Simulation summary

Calculations on α-WCl6 with revM11 yield a computed band gap of 7.82 eV.